Simulation summary

| formula | space group | system | measured | functional | remark | result |
|---|---|---|---|---|---|---|
| Bi2OTe2 | #129 | - | - | HSE06@PBE | - | computed band gap Eg 1.07 eV |
| TaSbO | #12 | - | - | GGA-PBEsol | - | D_calc 7.782 g cm⁻³; average nearest-neighbor distance ⟨dNN⟩ 2.153 Å; lattice parameter a 20.40 Å; b-axis lattice constant 3.744 Å; cell length c 7.599 Å; β (conventional cell) 110.4 ° |
| RbIn2CrF10 | Pmma | - | - | r²SCAN | - | magnetization M 0.00 μ_B/atom |
| Cu3PBi | #25 | - | - | GGA-PBE | - | minimum optical phonon frequency ω_min at the Γ point (imaginary modes negative) 49.61 1/cm |
| ZrSi2C3 | #156 | - | - | SevenNet-0 (machine-learned potential) | - | minimum optical phonon frequency ω_min at the Γ point (imaginary modes negative) 36.36 1/cm |
| 4H diamond (C) | P63/mmc | - | C (diamond, Fd-3m): highest zone-centre phonon 1332 cm⁻¹ (single crystal, Raman) | GFN1-xTB (tight binding) | without LO-TO splitting | ω_max(Γ) 1325 1/cm |
| ordered Sc0.5Al0.25Ga0.25N | #156 | under uniaxial strain of -1.2% in the [1-100] direction | - | GGA-PBEsol | - | lattice parameter a 3.315 Å; cell length c 31.24 Å; D_calc 4.035 g cm⁻³; average nearest-neighbor distance ⟨dNN⟩ 1.958 Å; shortest Ga–neighbor distance in the first coordination shell 1.949 Å; longest center-to-vertex distance in the Ga coordination polyhedron 2.002 Å |
| TaSi3C2Ge2 | #156 | - | - | WC | - | electronic density of states near the Fermi level (within about 0.2 eV) 0.358 states/eV per atom |
| AlGa5P6 | Cm | - | - | AM05 | - | computed lowest direct band-gap energy E_dir 1.625 eV |
| AgC12 | #191 | - | - | rev-vdW-DF2 | - | computed band gap Eg 0.00 eV |
| TiNbN2 | #10 | - | - | PET-OMat-S (machine-learned potential) | without LO-TO splitting | ω_max(Γ) 572 1/cm |
| PbMgSSe | #186 | - | - | r²SCAN | - | directional harmonic mean hole mass ⟨1/mh*⟩⁻¹ 0.716 m_e |
| BaSnF6 (barium hexafluorostannate) | #148 | - | - | GGA-PBE | - | orientationally averaged electronic relative permittivity εr,∞ 1.896; orientationally averaged refractive index in the long-wavelength limit 1.377; birefringence Δn (ne − no) 0.004 |
| CuAu-ordered Ga0.5Al0.5As | - | -1% (001) biaxial strain | - | GGA-PBEsol | - | atomic volume 22.8 Å3/atom |
| ordered SrHf0.5Zr0.5O3 | #38 | - | - | GGA-PBEsol | - | computed band gap Eg 3.54 eV |
| InAl2N2As | #156 | - | - | GGA-PBEsol | - | formation energy per atom -0.76 eV/atom |
| Na2SnO2 (sodium stannite) | #19 | - | - | GGA-PBEsol | - | lattice parameter a 5.116 Å; b-axis lattice constant 6.623 Å; cell length c 9.651 Å; D_calc 3.995 g cm⁻³; average nearest-neighbor distance ⟨dNN⟩ 2.152 Å |
| ScTi3N4 | #221 | +2% (001) biaxial strain | - | GGA-PBE | - | D_calc 4.925 g cm⁻³; average nearest-neighbor distance ⟨dNN⟩ 2.137 Å; shortest N–neighbor distance in the first coordination shell 2.137 Å; longest center-to-vertex distance in the N coordination polyhedron 2.197 Å; lattice strain perpendicular to the (001) planes -0.785 % |
| BeGeS3 | #160 | -0.8% (0001) biaxial strain | - | DFT-LDA | - | atomic volume 17.3 Å3/atom |
| Hf2TiVO8 | #12 | - | - | GGA-PBEsol | - | atomic volume 11.2 Å3/atom |
| Pb2CGe | #115 | - | - | r²SCAN | - | formation energy per atom 0.96 eV/atom |
| YAl3O6 | #146 | - | - | DFT-LDA | - | formation energy per atom -3.48 eV/atom |
| H3OF | - | two-dimensional crystal | - | HSE | - | computed lowest direct band-gap energy E_dir 9.001 eV |
| NaF2 | - | two-dimensional crystal | - | DFT-LDA | doubtful | WF 6.84 eV |